Computed values

formula & functional & remark & result \\
\hline
C2/c Bi2Se3O10(110) on Fm-3m BaS(100) & r²SCAN+rVV10 & - & ideal work of separation 0.467 J/m²; shortest interatomic distance across the interface 2.24 Å; interface dipole Δ 1.16 eV \\
P212121 As2O5(101) on P63/mmc BN(0001) & r²SCAN+rVV10 & - & ideal work of separation 0.205 J/m²; shortest interatomic distance across the interface 2.85 Å; interface dipole Δ 0.262 eV \\
PbS(100) grown on BaSnO$_{3}$(100) & r²SCAN+rVV10 & - & ideal work of separation 1.67 J/m²; shortest interatomic distance across the interface 2.55 Å; interface dipole Δ -0.131 eV \\
V$_{2}$AlC(0001) grown on LaYO$_{3}$(110) & r²SCAN+rVV10 & this method failed a lab check: work of separation & ideal work of separation 1.86 J/m² \\
In(101) grown on SnSb$_{2}$Te$_{4}$(0001) & r²SCAN+rVV10 & this method failed a lab check: work of separation & ideal work of separation 0.444 J/m² \\
Ca$_{4}$Al$_{6}$O$_{13}$(100) grown on BaSnO$_{3}$(100) & r²SCAN+rVV10 & - & ideal work of separation 1.67 J/m²; shortest interatomic distance across the interface 1.79 Å; interface dipole Δ -0.240 eV \\
Na$_{3}$P(0001) grown on SnSe(010) [Cmcm] & r²SCAN+rVV10 & - & ideal work of separation 0.564 J/m²; shortest interatomic distance across the interface 2.67 Å; interface dipole Δ -1.94 eV \\
Au(111) on VN(001) (rock salt structure) & r²SCAN+rVV10 & - & ideal work of separation 1.48 J/m²; effective work of adhesion min(W$_{sep}$, 2γ_metal) 1.48 J/m²; θ$_{c}$ 78.1 deg; metal–substrate distance 2.49 Å \\
C2/m MgV2O6(10-1) on P63mc CdSe(10-10) & r²SCAN+rVV10 & - & ideal work of separation 0.319 J/m²; shortest interatomic distance across the interface 2.37 Å; interface dipole Δ -0.300 eV \\
BaF$_{2}$(110) grown on ScAlO$_{3}$(001) & r²SCAN+rVV10 & - & ideal work of separation 0.886 J/m²; shortest interatomic distance across the interface 1.98 Å; interface dipole Δ -2.88 eV \\
Re(10-10) grown on BaO(100) & r²SCAN+rVV10 & this method failed a lab check: work of separation & ideal work of separation 1.42 J/m² \\
HfS$_{2}$(0001) grown on Ag$_{2}$BaGeS$_{4}$(110) & r²SCAN+rVV10 & - & ideal work of separation 0.387 J/m²; shortest interatomic distance across the interface 2.47 Å; interface dipole Δ 0.766 eV \\